First-principles data

1. ScAl7N8 (Cm), interstitial B (B_i), an ordered alloy: DD-RSH-CAM distance from the B atom to its nearest neighbour, N (charge +3) 1.46 Å, distance from the B atom to its nearest neighbour, N (charge +2) 1.53 Å, distance from the B atom to its nearest neighbour, N (charge +1) 1.59 Å, distance from the B atom to its nearest neighbour, N (charge 0) 1.35 Å, distance from the B atom to its nearest neighbour, N (charge -1) 1.40 Å, distance from the B atom to its nearest neighbour, N (charge -2) 1.44 Å
2. AlN, interstitial B (B_i): DD-RSH-CAM distance from the B atom to its nearest neighbour, N (charge +3) 1.48 Å, distance from the B atom to its nearest neighbour, N (charge +2) 1.59 Å, distance from the B atom to its nearest neighbour, N (charge +1) 1.28 Å, distance from the B atom to its nearest neighbour, N (charge 0) 1.34 Å, distance from the B atom to its nearest neighbour, N (charge -1) 1.40 Å, distance from the B atom to its nearest neighbour, N (charge -2) 1.46 Å
3. GaN, substitutional B on the Ga site (BGa): DD-RSH-CAM distance from the B atom to its nearest neighbour, N (charge 0) 1.66 Å, displacement of the B atom from the lattice site (charge 0) 0.01 Å
4. β-Si3N4 (P63/m), interstitial B: DD-RSH-CAM distance from the B atom to its nearest neighbour, N (charge +3) 1.44 Å, distance from the B atom to its nearest neighbour, N (charge +2) 1.51 Å, distance from the B atom to its nearest neighbour, N (charge -3) 1.64 Å
5. YAl3N4 (Cm), substitutional B on the N site (BN), an ordered alloy, on the 2a site with 2 Al + 2 Y neighbours at a mean 1.99 Å: r2SCAN meta-GGA distance from the B atom to its nearest neighbour, N (charge +5) 1.51 Å, displacement of the B atom from the lattice site (charge +5) 2.84 Å, distance from the B atom to its nearest neighbour, N (charge +4) 1.52 Å, displacement of the B atom from the lattice site (charge +4) 2.74 Å, distance from the B atom to its nearest neighbour, N (charge +2) 1.32 Å, displacement of the B atom from the lattice site (charge +2) 2.35 Å
6. InN, substitutional B on the In site (BIn): DD-RSH-CAM (remark: this charge state isn't settled) distance from the B atom to its nearest neighbour, N (charge +4) 1.46 Å, displacement of the B atom from the lattice site (charge +4) 0.70 Å, distance from the B atom to its nearest neighbour, N (charge +3) 1.44 Å, displacement of the B atom from the lattice site (charge +3) 0.81 Å, distance from the B atom to its nearest neighbour, N (charge +1) 1.53 Å, displacement of the B atom from the lattice site (charge +1) 0.62 Å
7. orthorhombic Ta3N5, interstitial B (B_i): r2SCAN meta-GGA distance from the B atom to its nearest neighbour, N (charge +3) 1.47 Å
8. InAl7N8 (Cm), substitutional B on the In site (BIn), an ordered alloy: HSE06 hybrid DFT distance from the B atom to its nearest neighbour, N (charge +2) 1.51 Å, displacement of the B atom from the lattice site (charge +2) 0.40 Å, distance from the B atom to its nearest neighbour, N (charge 0) 1.66 Å, displacement of the B atom from the lattice site (charge 0) 0.02 Å